compound	space group	system	method	theoretical SOC-corrected band gap [eV]	theoretical band-gap bowing [eV]
ZnGe0.25Si0.75P2	I-42d, tetragonal	random solid solution	HSE06	1.98	0.05